{"formula": "amorphous HfO2 film surface with an areal OH density of 6.7/nm²", "case": "reaction O-H* + Hf(NMe2)4 → O-Hf(NMe2)3* + HNMe2 (Hf(NMe2)4 = tetrakis(dimethylamido)hafnium) at a full inhibitor layer of p-toluidine (bound by toluidine + OH* → C7H8N* + H2O; 4.2 per nm²), less one molecule per cell,, at a gas pressure of 10 Pa, in a 1.19 nm² simulation cell", "xc": "transition-state theory on HSE06-D3(BJ)//r2SCAN+rVV10", "remark": "not checked against measurements; from a constrained structure, not a true saddle; one patch of a glass that a learned potential made; with estimated vibrations", "log10 of the net rate per site in s⁻¹ at 150 °C, ignoring competing reactions": -31.3, "log10 of the net rate per site in s⁻¹ at 250 °C, ignoring competing reactions": -26.4, "log10 of the net rate per site in s⁻¹ at 350 °C, ignoring competing reactions": -23.0}
{"formula": "clean TiN(100)", "case": "reaction [C5H7O2]* + Mo(cht)(CO)3 → [C5H7O2]Mo(cht)(CO)2* + CO (Mo(cht)(CO)3 = tricarbonyl(cycloheptatriene)molybdenum) at a full inhibitor layer of acetylacetone (enol) (bound by Hacac → C5H7O2* + ½ H2; 3.4 per nm²), at a gas pressure of 10 Pa, in a 1.78 nm² simulation cell", "xc": "transition-state theory on rev-vdW-DF2//r2SCAN+rVV10", "remark": "not checked against measurements; from a constrained structure, not a true saddle; its electronic state is in doubt; the final products' energy is unknown; with estimated vibrations", "log10 of the net rate per site in s⁻¹ at 150 °C, ignoring competing reactions": -62.2, "log10 of the net rate per site in s⁻¹ at 250 °C, ignoring competing reactions": -51.0, "log10 of the net rate per site in s⁻¹ at 350 °C, ignoring competing reactions": -43.3}
{"formula": "clean ruthenium (0001) surface", "case": "reaction C4H11O3Si* + H2 → Si(nBu)(OH)3 + H* at a full inhibitor layer of butyltrihydroxysilane (bound by Si(nBu)(OH)3 → SiC4H11O3* + ½ H2; 5.1 per nm²), at a gas pressure of 10 Pa, in a 1.57 nm² simulation cell", "xc": "transition-state theory on r2SCAN+rVV10", "remark": "this method missed its lab check on layers' densities and losses; other bonds change too", "log10 of the net rate per site in s⁻¹ at 150 °C, ignoring competing reactions": -10.8, "log10 of the net rate per site in s⁻¹ at 250 °C, ignoring competing reactions": -6.3, "log10 of the net rate per site in s⁻¹ at 350 °C, ignoring competing reactions": -3.3, "log10 of the net rate per site in s⁻¹ at 450 °C, ignoring competing reactions": -1.2}
{"formula": "amorphous SiO2 film surface with an areal OH density of 4.1/nm²", "case": "reaction CoCp(CO)2 → Co(C5H5)(CO)* + CO (CoCp(CO)2 = dicarbonyl(cyclopentadienyl)cobalt) at a full inhibitor layer of bis(dimethylamino)dimethylsilane (bound by SiMe2(NMe2)2 + H* → SiC4H12N* + C2H7N; 2.1 per nm²), less one molecule per cell,, at a gas pressure of 10 Pa, in a 1.45 nm² simulation cell", "xc": "transition-state theory on r2SCAN+rVV10", "remark": "not checked against measurements; one patch of a glass that a learned potential made; the reference layer relaxed to a lower form; the slab has a lower form; with estimated vibrations", "log10 of the net rate per site in s⁻¹ at 150 °C, ignoring competing reactions": -18.7, "log10 of the net rate per site in s⁻¹ at 250 °C, ignoring competing reactions": -15.0, "log10 of the net rate per site in s⁻¹ at 350 °C, ignoring competing reactions": -12.6}
{"formula": "clean tungsten (110) surface", "case": "reaction Hf(MeCp)2Me2 → C14H19Hf* + H* (by C-H scission; Hf(MeCp)2Me2 = dimethylbis(methylcyclopentadienyl)hafnium) at a full inhibitor layer of acetic acid (bound by AcOH → C2H3O2* + ½ H2; 7.4 per nm²), less one molecule per cell,, at a gas pressure of 10 Pa, in a 1.48 nm² simulation cell", "xc": "transition-state theory on r2SCAN+rVV10", "remark": "not checked against measurements; a product has no bond to the surface, and might desorb; assumes that the H is carried off; its electronic state is in doubt; with estimated vibrations", "log10 of the net rate per site in s⁻¹ at 150 °C, ignoring competing reactions": -25.4, "log10 of the net rate per site in s⁻¹ at 250 °C, ignoring competing reactions": -21.2, "log10 of the net rate per site in s⁻¹ at 350 °C, ignoring competing reactions": -18.3}
{"formula": "bare Cu(111)", "case": "reaction Rh(acac)3 → Rh(acac)2* + acac* (Rh(acac)3 = tris(acetylacetonato)rhodium), 1.48 nm² cell, gas at 10 Pa", "xc": "transition-state theory on rev-vdW-DF2//r2SCAN+rVV10", "remark": "this method missed its lab check on sticking probabilities; a lower, reacted state exists; with estimated vibrations", "log10 of the net rate per site in s⁻¹ at 150 °C, ignoring competing reactions": -8.4, "log10 of the net rate per site in s⁻¹ at 250 °C, ignoring competing reactions": -7.4, "log10 of the net rate per site in s⁻¹ at 350 °C, ignoring competing reactions": -6.7, "log10 of the net rate per site in s⁻¹ at 450 °C, ignoring competing reactions": -6.2}